Computed values

Zr3SiO8 (R-3m)
functional: GW (G0W0 from PBE)
calculated energy gap: 4.1 eV

fcc K
functional: LDA
calculated energy gap: 0.0 eV
measured: K (phase not stated): band gap 0 eV (a metal, no gap)

pyrite-type MgTe2 (Pa-3), -0.75% biaxial strain in the (111) plane
functional: HSE06@PBE
calculated energy gap: 1.7 eV

Bi3SbTe6, 2D form
functional: rSCAN
calculated energy gap: 1.1 eV